Computed values

formula & system & method & remark & result \\
\hline
β-Ga2O3 (C2/m) with Ta on 1.67% of the Ga sites (6.3×10²⁰ cm⁻³) & periodic array of neutral dopants, site beside 6 O, at the undoped r2SCAN lattice, no spin-orbit coupling & LAK on r2SCAN geometries & not checked against measurements; one dopant per cell can't show mixed charge states & number of delocalised electrons contributed per dopant 1 \\
Te-doped 3C-SiC (F-43m) with 3.7% of the Si sites substituted (1.8×10²¹ cm⁻³) & periodic dopant array, charge state q = 0, cell fixed to the undoped r2SCAN lattice, local symmetry -43m, no SOC & LAK on r2SCAN geometries & not checked against measurements; another form is close in energy, and other methods may prefer it & number of delocalised electrons contributed per dopant 2 \\
P-4m2 Si3Ge doped with 1.5×10²¹ cm⁻³ Te (4.17% of the Si sites) & ordered alloy, periodic array of neutral dopants, site beside 2 Si and 2 Ge, at the undoped r2SCAN lattice, site symmetry mm2, no spin-orbit coupling & LAK on r2SCAN geometries & not checked against measurements; another form is close in energy, and other methods may prefer it & number of delocalised electrons contributed per dopant 2 \\
silicon-doped InAs (F-43m) with a dopant concentration of 6.6×10²⁰ atoms/cm³ (3.7% of the indium replaced) & without spin-orbit coupling, r2SCAN+rVV10 cell size and shape kept as before doping, periodically spaced neutral dopants & TASK on r2SCAN geometries & not checked against measurements & number of delocalised electrons contributed per dopant 1 \\
InAs (F-43m) with Sn on 3.12% of the In sites (5.6×10²⁰ cm⁻³) & periodic array of neutral dopants, at the undoped r2SCAN+rVV10 lattice, no spin-orbit coupling & TASK on r2SCAN geometries & not checked against measurements & number of delocalised electrons contributed per dopant 1 \\
Ge (Fd-3m) with As on 1.85% of the Ge sites (8.1×10²⁰ cm⁻³) & periodic array of neutral dopants, at the undoped r2SCAN lattice, no spin-orbit coupling, conduction band edge taken at L & HSE06 on r2SCAN geometries & not checked against measurements & number of delocalised electrons contributed per dopant 1 \\
Al-substituted InGaZnO4 (R3m, 25% of the Zn sublattice, 3.1×10²¹ cm⁻³) & Ga/Zn layer-ordered crystal, periodic neutral dopants, pristine r2SCAN cell, no SOC & TASK on r2SCAN geometries & not checked against measurements & number of delocalised electrons contributed per dopant 1 \\
ZnO:Y (P63mc, [Y] = 2.6×10²¹ cm⁻³, 6.25% of Zn sites) & periodic charge-neutral doping, pristine r2SCAN lattice constants, SOC not included & HSE06 on r2SCAN geometries & not checked against measurements & number of delocalised electrons contributed per dopant 1; calculated undoped band-gap energy E_g0 2.514 eV \\
Sn-doped β-Ga2O3 (C2/m, 2.5% of Ga sites substituted, 9.5×10²⁰ cm⁻³) & periodic supercell, dopant charge state q = 0, site next to 6 O, undoped r2SCAN cell parameters, SOC not included & DFT-r2SCAN & not checked against measurements & number of delocalised electrons contributed per dopant 1 \\
Si3Ge (P-4m2) doped with antimony to 7.5×10²⁰ cm⁻³ (2.08% of the silicon sites) & ordered alloy, periodic array of neutral dopants, site beside 2 Si and 2 Ge, at the undoped r2SCAN lattice, site symmetry mm2, no spin-orbit coupling & HSE06 on r2SCAN geometries & not checked against measurements; another form is close in energy, and other methods may prefer it & number of delocalised electrons contributed per dopant 1 \\
F-43m 3C-SiC with 0.926% P occupancy of the Si site (4.5×10²⁰ cm⁻³) & periodic charge-neutral doping, pristine r2SCAN lattice constants, SOC not included & LAK on r2SCAN geometries & not checked against measurements & number of delocalised electrons contributed per dopant 1 \\
GaN:Te (P63mc, [Te] = 1.2×10²¹ cm⁻³, 2.78% of N sites) & periodic charge-neutral doping, pristine r2SCAN lattice constants, SOC not included & DFT-r2SCAN & not checked against measurements & number of delocalised electrons contributed per dopant 1 \\
ZnO (P63mc) with Ge on 2.78% of the Zn sites (1.2×10²¹ cm⁻³) & periodic array of neutral dopants, at the undoped r2SCAN lattice, no spin-orbit coupling & TASK on r2SCAN geometries & not checked against measurements & number of delocalised electrons contributed per dopant 2 \\
Si3Ge (space group P-4m2) with substitutional P occupying 2.08% of the Ge sublattice (2.5×10²⁰ atoms/cm³) & atomically ordered alloy, neutral dopants on a regular lattice, r2SCAN cell of the dopant-free crystal, SOC off & LAK on r2SCAN geometries & not checked against measurements & number of delocalised electrons contributed per dopant 1 \\
ZnO (P63mc) with Si on 6.25% of the Zn sites (2.6×10²¹ cm⁻³) & periodic array of neutral dopants, at the undoped r2SCAN lattice, no spin-orbit coupling & DFT-r2SCAN & not checked against measurements & number of delocalised electrons contributed per dopant 2 \\
tellurium-doped InP (F-43m) with a dopant concentration of 6.1×10²⁰ atoms/cm³ (3.12% of the phosphorus replaced) & without spin-orbit coupling, r2SCAN+rVV10 cell size and shape kept as before doping, periodically spaced neutral dopants & TASK on r2SCAN geometries & not checked against measurements & number of delocalised electrons contributed per dopant 1 \\